First-principles data

Pm-3m TmIn3(100) on R-3c ScBO3(10-14) by r2SCAN+rVV10 (remark: this method failed a lab check: work of separation) → ideal work of separation 1.23 J m⁻²